First-principles data

PBEsol gives zinc-blende GeSi a refractive index by PBEsol's electronic permittivity of 4.16 and a lowest phonon that joins the band edges of 12.2 meV.